| Crystal | Symmetry | Case | Theory | Remark | Result |
|---|---|---|---|---|---|
| RuAl₂ | No. 139 | - | TPSS | doubtful: it includes the strain energy of another functional's geometry | E_f -0.67 eV/atom |
| KBO₂ | No. 122 | - | HSE | - | calculated band-gap energy 8.25 eV |
| Bi2VSbO8 | I-4 | at 5 GPa | GGA-PBEsol | - | volume per atom 12.6 Å3/atom |
| CaMg₂P₂O₈ | No. 147 | - | GGA-PBEsol | - | Voigt–Reuss–Hill shear modulus 30.47 GPa; modulus of elasticity (Hill average) 81.85 GPa; elastic constant C11 135.7 GPa; elastic constant C12 60.76 GPa; elastic constant C13 65.94 GPa |
| Mg2MnI6 | C2/m | - | HSE | doubtful: it includes the strain energy of another functional's geometry | E_f -1.20 eV/atom |
| AlSb | No. 194 | (0001) in-plane biaxial strain of -2% | HSE | - | density of states within about 0.2 eV of the Fermi energy 0.295 states/eV per atom; average Fermi velocity 8.143 10⁵ m/s; average of the two in-plane principal stresses (tension taken as positive) -2.489 GPa |
| Sr₂NbO₄ | No. 139 | uniaxially strained by +1% along [110] | GGA-PBEsol | - | lowest optical phonon frequency at Γ (imaginary shown as negative) 80.76 cm-1 |
| CdCN₂ | No. 166 | - | DFT-LDA | doubtful: it includes the strain energy of another functional's geometry | E_f -0.09 eV/atom |
| Sr2SeTe | R3m | - | DD-PBE0 | - | calculated band-gap energy 4.04 eV |
| Y3S2 | R-3m | - | PET-OMat-S (machine-learned potential) | - | lowest optical phonon frequency at Γ (imaginary shown as negative) 92.37 cm-1 |
| Ag2BrCl3 | Pm | - | rVV10 | - | density of states within about 0.4 eV of the Fermi energy 0.650 states/eV per atom |
| Cu₂HgSnS₂Te₂ | No. 5 | - | r²SCAN | - | volume per atom 25.5 Å3/atom |
| RbKBi₂F₈ | No. 12 | - | HSE | - | calculated minimum direct band gap 6.135 eV |
| KIF₆ | No. 148 | - | GGA-PBEsol | - | calculated minimum direct band gap 4.032 eV |
| RuNi | No. 129 | - | PBEsol+SOC | - | calculated band-gap energy 0.00 eV |
| LiLuTe₂ | No. 166 | - | DFT-LDA | - | calculated minimum direct band gap 2.063 eV |